{"compound": "Cu", "space_group": "Fm3̄m, #225", "system": "Sn at a substitutional site, 1 in every 27 substituted", "method": "GGA-PBEsol", "average DOS within approximately ±0.4 eV of the Fermi level [states/eV per atom]": 0.314}